Compound & Case & Functional & Remark & Result \\
\hline
P6/mmm TiB2(0001) on P4/mbm YB4(100) & - & r²SCAN+rVV10 & - & interfacial work of separation 3.34 J m-2; smallest cross-interface atomic separation 1.83 Å; work function of the film minus that of the substrate 2.42 eV \\
Ti(0001)/4H-SiC(0001) contact with B substituted for Si at the interface & 3.05×10¹⁴ cm⁻² & HSE06 & the cell has a built-in field; a lone dopant may differ; an idealized interface; the same calculation in r2SCAN failed its lab check on Si and Ge & Schottky barrier height for electrons, φ$_{Bn}$ 1.09 eV; hole Schottky barrier height 2.05 eV \\
CuAl/AlGaAs$_{2}$(001) & - & r²SCAN with HSE06 band edges & this method failed its lab check & electron barrier height 0.80 eV; hole barrier height 0.94 eV \\
OsP$_{2}$(010) on a Ga$_{4}$GeO$_{8}$(20-1) substrate & - & r²SCAN+rVV10 with HSE06 band edges & - & hole barrier from the film into the substrate 3.51 eV; electron barrier from the substrate into the film 0.64 eV \\
InGaSb$_{2}$(100) [zincblende (110)] on a CdZnTe$_{2}$(100) [zincblende (110)] substrate & - & HSE06 & not checked against measurements & hole barrier from the film into the substrate 0.80 eV; electron barrier from the substrate into the film -0.62 eV \\
Cu$_{2}$ZnSiTe$_{4}$(001) with a LaSF(001) overlayer & - & r²SCAN+rVV10 & - & interfacial work of separation 0.92 J m-2; smallest cross-interface atomic separation 2.42 Å; interface dipole Δ -0.05 eV \\
AgInSe$_{2}$(103) with a CuGaTe$_{2}$(103) overlayer, fit 2 & - & r²SCAN+rVV10 & - & interfacial work of separation 1.32 J m-2; min. cross-interface atomic distance 2.42 Å; interface dipole Δ -0.60 eV \\
crystalline Ni$_{3}$Ta/a-ZrO$_{2}$ gate stack & - & r²SCAN with HSE06 band edges & a learned potential made the glass; doubtful & hole barrier height 3.845 eV \\
I4/mmm Ba2ZnN2(001) on Pna21 BiInO3(110) & - & r²SCAN+rVV10 & - & interfacial work of separation 1.26 J m-2; smallest cross-interface atomic separation 2.17 Å; interface dipole Δ -2.09 eV \\
Hf$_{2}$Si(101) with a PtSe$_{2}$(0001) overlayer & - & r²SCAN+rVV10 & - & interfacial work of separation 1.96 J m-2; smallest cross-interface atomic separation 2.43 Å; work function of the film minus that of the substrate 1.44 eV \\
fluorite-structured CaF$_{2}$(111) covered by Pd(111) & - & r²SCAN+rVV10 with HSE06 band edges & - & electron barrier height 4.48 eV \\
crystalline Ni$_{3}$Tc/a-Al$_{2}$O$_{3}$ gate stack, with 7 interfacial O atoms per nm² & - & r²SCAN & a learned potential made the glass; this method failed its lab check & gate electrode EWF 5.967 eV \\
F-43m ScPtSb(110) on F-43m InAs(110) & - & r²SCAN+rVV10 & - & interfacial work of separation 1.69 J m-2; smallest cross-interface atomic separation 2.59 Å; interface dipole Δ 0.04 eV \\
HfSi$_{2}$/GaP(001) & - & r²SCAN & - & γ$_{int}$ -0.02 J m-2 \\
Rh$_{3}$Se$_{8}$/GaN(000-1) & - & r²SCAN & - & γ$_{int}$ 1.52 J m-2 \\
WSTe on GeSe & - & HSE06 with r²SCAN's spin-orbit shift & - & calculated energy gap of the bottom layer 1.819 eV; calculated energy gap of the top layer 1.649 eV \\